Calculated properties

Calculations on the (11-20) surface of HgZn3Se4 in P3m1 (8.1 Å film) with HISS (remark: doubtful: it includes the strain energy of another functional's geometry) yield a specific surface energy of 0.26 J m-2. Calculations on a (110)-oriented HfN4TiZr2 surface in #99 (6.7 Å thick) with PET-OMat-S (machine-learned potential) yield a specific surface energy of 1.09 J m-2. Calculations on a (111)-oriented Al2BRh6 surface in #225 (18.0 Å thick) with DFT (PBEsol) yield a specific surface energy of 2.16 J m-2. Calculations on a (010)-oriented Pb3Se2SnTe2 surface in #8 (11.0 Å thick) with HSE06 hybrid DFT yield a specific surface energy of 0.30 J m-2. With DFT (PBEsol), we obtain for a (010)-oriented Bi2F8Zn surface in #12 (7.3 Å thick) a specific surface energy of 0.38 J m-2. Calculations on a (100)-oriented Al5Fe2Ti surface in #139 (5.9 Å thick) with EAM (force field) yield a specific surface energy of 1.18 J m-2. Calculations on a (11-20)-oriented HfIr2Sc2 surface in #164 (4.5 Å thick) with optB88-vdW (remark: doubtful: it includes the strain energy of another functional's geometry) yield a specific surface energy of 1.73 J m-2. Calculations on a (110)-oriented PdPtSc2 surface in #225 (13.8 Å thick) with HSE06 hybrid DFT (remark: doubtful: it includes the strain energy of another functional's geometry) yield a specific surface energy of 1.28 J m-2. Calculations on the (10-10) surface of Co2Pd in P-62m (3.9 Å film) with DFT (PBEsol) yield a specific surface energy of 2.38 J m-2. With HSE06 hybrid DFT, we obtain for a (100)-oriented B4CrW3 surface in #44 (7.7 Å thick) (remark: doubtful: it includes the strain energy of another functional's geometry) a specific surface energy of 4.02 J m-2. Calculations on a (0001)-oriented Bi8Pd3Pt surface in #148 (3.9 Å thick) with DFT (PBEsol) yield a specific surface energy of 0.41 J m-2. Calculations on a (11-20)-oriented Cu2Ge2Mg2Y surface in #166 (10.5 Å thick) with r2SCAN meta-GGA yield a specific surface energy of 1.16 J m-2.